{"compound": "α-tantalum hemicarbide", "space_group": "P3̄m1", "system": "+1% biaxial strain in the (0001) plane", "method": "PBE", "remark": "doubtful", "mean Fermi velocity [10⁵ m/s]": 4.177}
{"compound": "beta′-AgZn", "method": "PBEsol", "bulk modulus [GPa]": 119}
{"compound": "akimotoite (magnesium metasilicate)", "system": "-3% biaxial strain in the (0001) plane, other dimensions held", "method": "PBE", "energy relative to the unstrained cell [meV/atom]": 30.88, "mean in-plane stress, positive in tension [GPa]": -18.83}
{"compound": "ZnAl6SnN8", "space_group": "Pm", "method": "PBE", "volume [Å³/atom]": 11}